Formula & System & Method & Remark & Result \\
\hline
bixbyite La2O3 & tantalum at an interstitial site (Ta_i) & DFT-HSE06 & a lower state may be missing; spin-orbit coupling matters here, and is left out; less sure for a partly filled d or f shell; r2SCAN misplaces the host's 4f levels; a charge may not be stable; the host's gap may be too narrow; this method missed its lab check & transition level above valence band (+4/+3) 3.43 eV; transition level below conduction band (+4/+3) 1.51 eV; transition level above valence band (+3/+2) 3.46 eV; transition level below conduction band (+3/+2) 1.48 eV; transition level above valence band (+2/+1) 4.19 eV; transition level below conduction band (+2/+1) 0.76 eV \\
SiH4/NbSi2(10-12) (Si-terminated, Si precoverage 13.7 nm⁻²) & cell cross-section 1.53 nm^2 & rev-vdW-DF2 & the layer has a lower arrangement that the search missed & longest Si-H bond length within the adsorbate 1.50 Å \\
initially bare rutile GeO2(110), after replacing 3.7 O per nm² by S & reaction O(surface) + H2S(g) → S(surface) + H2O(g), 1.07 nm² cell & r2SCAN+rVV10 & not checked against measurements; a rebuilt layer, which a real surface needn't reach; sensitive to the slab's thickness & mean reaction energy (from zero up to this coverage) 0.20 eV; mean reaction energy (from 2.8 per nm² up to this coverage) 0.40 eV \\
the reaction Cu(P(CH3)3)(Cp)* → Cu(Cp)* + P(CH3)3* on Al-terminated θ-CuAl2(001) precovered with 6.0 C2H5 per nm² & 1.83 nm² cell & optB88-vdW//rev-vdW-DF2 & the same calculation in rev-vdW-DF2 missed its lab check on clean surfaces' barriers; the surface itself rearranges; the layer rearranges into a higher form than its reference, and a lower one may exist; the search may have missed a lower arrangement of the layer; getting through the layer probably has a higher barrier & energy of the transition state relative to the gas-phase reactant 0.97 eV \\
CH3OH adsorbed on Rh(111) precovered with 1.9 (Cp) per nm² & 1.57 nm² cell & RPBE//rev-vdW-DF2 & the same calculation in rev-vdW-DF2 missed its lab check on clean surfaces & adsorption energy (negative if bound) 0.00 eV \\
interstitial Ca in amorphous Ga2O3 & +2 charge state, average over supercells & r2SCAN+rVV10 on r2SCAN geometries & not checked against measurements; a learned potential made the glass; a lower path may be missing & barrier to migrate 10 Å from its lowest site 3.39 eV \\
pristine wurtzite ZnO(10-10) & In atom (in C2H6In; bonded to 2 C, and to 2 O of the surface) of the adsorbed product of the step InMe3 → InMe2* + Me*, at a coverage of 0.75/nm² & PBEsol ΔSCF on r2SCAN+rVV10 geometries & its lab check passed, but had no case like this; its calibration, in a metal, may not carry over; the product may have lower forms & core-level In 3d5/2 binding energy (from the vacuum level of the adsorbate-free surface, calibrated to one measured line) 449.88 eV \\
gallium phosphide GaP & phosphorus-on-gallium antisite defect (P_Ga), spin state with total moment 0 μB for defect charge 0 and 1 μB for defect charge -1 & DFT-HSE06 & such barriers missed their lab check, and real ones can be far lower & classical capture barrier from the configuration-coordinate curves (electron capture at charge 0) 0.00 eV; Marcus capture barrier (electron capture at charge 0) 0.00 eV \\